Computed values

compound, method, remark, "electronic energy change of the reaction, ΔE [eV]", "Gibbs reaction energy at 200 °C, all gases at 1 bar each [eV]", "Gibbs reaction energy at 300 °C, all gases at 1 bar each [eV]", "Gibbs reaction energy at 400 °C, all gases at 1 bar each [eV]"
reaction Mo((CH3)3CN)2Cl2(g) + 2 SiH(CH3)3(g) → Mo(s) + 2 SiCl(CH3)3(g) + 2 CH3C(CH2)CH3(g) + 2 H2(g) + N2(g), optB88-vdW//rev-vdW-DF2, "this method missed its lab check, putting depositions too far uphill", 1.00, -2.13, -2.69, -3.25
reaction Mo((CH3)3CN)2(N(CH3)2)2(g) + 2 SiH4(g) → MoSi2(s) + 2 CH3C(CH2)CH3(g) + 2 CH3NCH2(g) + 6 H2(g) + N2(g), r2SCAN+rVV10//rev-vdW-DF2, "this method missed its lab check, putting depositions too far uphill", 2.53, -3.46, -4.52, -5.60
reaction Ta(CH3O)5(g) + 2 SiCl4(g) → TaSi2(s) + 5 CO(g) + 7/2 H2(g) + 8 HCl(g), optB88-vdW//rev-vdW-DF2, "this method missed its lab check, putting depositions too far uphill", 16.81, 6.22, 4.40, 2.57
reaction 2 Mo3Si(s) + SiH2I2(g) → Mo5Si3(s) + MoI2(s) + H2(g), rev-vdW-DF2, not checked against measurements, -1.28, -0.95, -0.88, -0.82